DFT results

r²SCAN gives Hf4ZnC3 [P63/mmc] a σ_abs/V for a small spherical nanoparticle in water at λ = 400–700 nm of 17 μm²/μm³ and a σ_abs/V for a small spherical nanoparticle in water at λ = 700–1350 nm of 6.3 μm²/μm³.

r2SCAN+rVV10 shifted to the HSE06 gap gives SrAuNpTe₃ (strontium gold neptunium telluride) [Cmcm, No. 63] a n(0) of 3.12, an ion-clamped dielectric constant of 9.75, a refractive index at 589 nm of 3.64, a Δn (long-wavelength limit) of 0.054, a 589 nm birefringence of 0.319 and a photon energy at which the direct absorption coefficient reaches 1 μm⁻¹ of 1.22 eV.

r²SCAN predicts that Y₄AuSeS₂ [P2/m, No. 10] has a N(EF) of 0.56 per eV per atom.

r²SCAN predicts that CaRhPN [P4/nmm, No. 129] has an avg. Bader vol. (Ca) of 12.8 Å³, an avg. Bader vol. (Rh) of 16.5 Å³, an avg. Bader vol. (P) of 11.7 Å³ and an avg. Bader vol. (N) of 18.6 Å³.